Calculated properties

1. cubic BN, Zn on B's site, charge +1, spin 1, about C3v symmetry, nucleus: B with 4 N at 1.52 to 1.57 Å, 1.52 Å from the atom with the most spin, mean of 3 alike: r2SCAN on HSE06 geometries boron-11 quadrupole coupling constant (QCC) -0.29 MHz, site spin magnetisation (Voronoi-cell integration) -0.004 electrons